At the r2SCAN level, an O atom (bonded to 1 In and 3 Zn; 3.99 Å from the defect) at an O vacancy holding one H (charge -1; as H on metal; the missing O was bonded to 1 In and 3 Zn; nearest metals In at 1.6 Å, In at 1.8 Å, Zn at 2.0 Å, Zn at 3.6 Å and In at 3.9 Å) in amorphous InGaZnO4 (cooled at 270 K/ps) (remark: not checked against measurements; a learned potential made the glass; metals trap two of the electrons, and in HSE06 such forms are almost never as stable as charge +1; includes a lasting rearrangement of the glass; without the cell's charged background, about 0.2 eV higher per unit of positive charge; with the core hole its sign may differ) shows an O 1s XPS binding energy shift (initial-state approximation) referenced to the mean of all O sites in the defect-free film of -0.14 eV and an initial-state contribution to the O 1s binding energy shift, referenced to the same atom with no defect present of 0.18 eV.